{"compound": "amorphous SiO2 with 4.1 OH per nm²", "system": "C atom (in C7H20NSi, which has no bond to the surface; bonded to 3 H and C; one of 2 alike) of reacted SiMe3(NEt2) (turned into C7H20NSi (with H from the slab, with no bond to the surface)), coverage 0.69 per nm²", "method": "r2SCAN ΔSCF on r2SCAN+rVV10 geometries", "remark": "not checked against measurements; one small patch, and a learned potential made the glass; the surface is metastable, as it has a lower form; other products may be lower", "core-level C 1s binding-energy shift (relative to C bonded to 3 H and C in gaseous SiMe3(NEt2)) [eV]": 0.84, "initial-state part of the C 1s shift (relative to C bonded to 3 H and C in gaseous SiMe3(NEt2)) [eV]": 1.34, "final-state (screening) part of the C 1s shift (relative to C bonded to 3 H and C in gaseous SiMe3(NEt2)) [eV]": -0.50}
{"compound": "gas-phase dissociation AcOnBu → CH3CH2CH2CHOC(O)CH3 + H", "system": "parent molecule: butyl acetate", "method": "r2SCAN-D4//ωB97X-D3(BJ)", "remark": "not checked against measurements", "ΔE_diss(0 K) [eV]": 3.88}
{"compound": "Si0.5Ge0.5(100)-(2×1) slab with one Cl adsorbed on each atom of the surface dimers", "system": "GeH4 adsorbed, cell footprint 1.22 nm²", "method": "transition-state theory on ωB97M-V//r2SCAN+rVV10", "remark": "not checked against measurements; one random arrangement of the alloy", "Arrhenius desorption activation energy of the intact molecule at 250 °C [eV]": 0.05, "log10 of the first-order rate constant for molecular desorption in s⁻¹ at 150 °C": 12.7, "log10 of the first-order rate constant for molecular desorption in s⁻¹ at 250 °C": 12.8, "log10 of the first-order rate constant for molecular desorption in s⁻¹ at 350 °C": 12.9, "log10 of the first-order rate constant for molecular desorption in s⁻¹ at 450 °C": 12.9}
{"compound": "bare W(110)", "system": "C atom (bonded to 2 H, O and C) of intact adsorbed EtOH, coverage 0.88 per nm²", "method": "PBEsol ΔSCF on r2SCAN+rVV10 geometries", "remark": "its lab check passed, but had no case like this", "carbon 1s electron binding energy below the Fermi level after calibration against a single experimental peak [eV]": 286.69}
{"compound": "InGaZnO4 with an amorphous structure", "system": "O atom (bonded to 3 In and 1 Ga; 3.74 Å from the defect) at interstitial H (charge -1; as a hydroxyl; nearest metals Ga at 2.4 Å, Ga at 2.5 Å, Zn at 2.8 Å, Ga at 2.9 Å and Ga at 3.1 Å)", "method": "HSE06 on r2SCAN geometries", "remark": "such values missed their lab check; a learned potential made the glass; metals trap two of the electrons, and in HSE06 such forms are almost never as stable as charge +1; the sign means little, as η is near 1", "¹⁷O quadrupole coupling C_Q (eQV_zz/h) [MHz]": -1.93}
{"compound": "clean (110)-oriented RuAl surface", "system": "surface Ru atom (bonded to 6 Al and 4 Ru, and to F of the adsorbate; level with the adsorbate-free surface's top heavy atom) beside reacted ClF3 (split into Cl (on Al and Ru), F (on Al and Ru) and 2 × F (on Al)), adsorbate coverage of 1.00 per nm²", "method": "PBEsol ΔSCF on r2SCAN+rVV10 geometries", "remark": "its lab check passed, but had no case like this; its calibration, in a metal, may not carry over; other products may be lower", "ruthenium 3d5/2 electron binding energy below the Fermi level after calibration against a single experimental peak [eV]": 278.52}
{"compound": "anatase TiO2 supercell of 8 formula units with 1 Dy and 1 Ta substituting for Ti", "system": "minimum-energy arrangement among those tried, cell and ions relaxed to zero stress, Cm, a ≤ b along the undistorted anatase axes, single-domain state, fixed cell, 0 K", "method": "DFT (LDA)", "remark": "the same calculation in r2SCAN+rVV10 missed its lab check; a very soft mode makes the permittivity uncertain along one axis; functionals disagree on whether it's polar; the cell is polar, so this may be a frozen ferroelectric's response", "Tr(ε_static)/3": 65.9, "static εr (E ∥ a)": 48.8, "static relative permittivity along the b axis": 127, "static εr along c": 21.7}
{"compound": "a bilayer of α-In2Se3 (fourfold side down) on α-In2Se3 (fourfold side up) in AcBbA BcCaB stacking", "system": "under a vertical pressure of 1 GPa, sites lettered from the bottom, anions in capitals", "method": "optB86b-vdW", "remark": "not checked against measurements; a layer's own planes slip at some shifts, so it may keep its form only by symmetry", "electrostatic potential jump from the vacuum below to the vacuum above [mV]": -14.4, "rigid-layer shear mode frequency [cm⁻¹]": 15.2, "LB mode frequency (rigid-layer approximation) [cm⁻¹]": 26.9, "V_top − V_bottom (mean electrostatic potential at each layer's atoms) [mV]": -14.5}
{"compound": "Mn_3 on TiN(111) with the next N plane completely substituted by NH groups", "system": "minimum-energy surface-parallel geometry", "method": "r2SCAN+rVV10", "remark": "its magnetic state differs between methods; an idealized termination", "minimum Mn–Mn distance within the cluster [Å]": 2.85, "shortest distance to a surface N atom [Å]": 2.07, "net Bader charge of the cluster [e]": 2.47, "ms of the cluster (Hirshfeld, net) [Bohr magnetons]": 4.5, "cluster–support adhesion energy, E_adh (gas-phase cluster fixed in the adsorbed geometry as reference, positive for binding) [eV]": 5.15}
{"compound": "cubic Ir (iridium)", "space_group": "Fm-3m", "system": "substitutional chromium impurity", "method": "DFT-PBEsol", "remark": "it's magnetic in only some functionals", "local magnetic moment of the Cr defect atom, positive when parallel to the cell's total moment [Bohr magnetons]": 0.00}
{"compound": "monoclinic ZrI4 (zirconium tetraiodide)", "space_group": "C2/c", "method": "rev-vdW-DF2", "remark": "has imaginary modes", "maximum phonon frequency without non-analytical term correction (NAC) [cm⁻¹]": 221, "ZPE [eV/atom]": 0.017, "lattice vibrational entropy at T = 298 K per mol of formula units [J/(mol K)]": 255.4}
{"compound": "I atom adsorbed on the Al/Ir-terminated (110) surface of IrAl", "method": "detailed balance with unit sticking on r2SCAN+rVV10//rev-vdW-DF2", "remark": "the same calculation in rev-vdW-DF2 missed its lab check on binding energies", "log10(kd/s⁻¹) for desorption at 200 °C": -18.4, "log10(kd/s⁻¹) for desorption at 300 °C": -12.8, "log10(kd/s⁻¹) for desorption at 400 °C": -8.8}
{"compound": "aqueous cleavage of the Si-Si bond of Si(SiH3)(CH3)(OH)-SiH3 (a cluster model of silicon with carbon) by F⁻", "system": "microsolvated by 3 extra waters, 1 mol/L etchant, associative route", "method": "PBE0-D3(BJ)/SMD//B3LYP-D4", "remark": "this method missed its lab check", "product-complex free energy at 25 °C, referenced to the free reactants [kJ/mol]": -45.2}
{"compound": "RuOF4* + Si* -> RuOF3* + SiF* on Ru (0001)", "method": "rev-vdW-DF2", "length of the breaking Ru-F bond in the transition state [Å]": 2.37, "F-Si separation at the saddle point for the nascent bond [Å]": 2.14, "transition-state imaginary-mode wavenumber with immobile slab atoms, sign dropped [cm⁻¹]": 239, "net atomic Bader charges summed over the adsorbate in the transition state [e]": -1.21, "ZPE difference between transition state and initial state [eV]": -0.04}
{"compound": "reaction SiCH2CHCH2* → CH2CHCH2* + Si* on Si-terminated MnP-type RhSi(011) (axes b < a < c)", "method": "harmonic transition-state theory on rev-vdW-DF2", "remark": "this method missed its lab check on barriers; no saddle was found on the path", "log10 k_fwd (s⁻¹) at 200 °C": 10.8, "log10 k_fwd (s⁻¹) at 300 °C": 11.4, "log10 k_fwd (s⁻¹) at 400 °C": 11.9, "base-10 logarithm of the per-site reverse rate constant in s⁻¹ at 300 °C and unit coverages": 11.2}
{"compound": "uncovered (111) face of rhodium", "system": "Si atom (bonded to 4 O) of intact adsorbed Si(OEt)4, adsorbate coverage of 1.01 per nm²", "method": "r2SCAN on r2SCAN+rVV10 geometries", "ground-state q_Bader(Si) [e]": 3.19}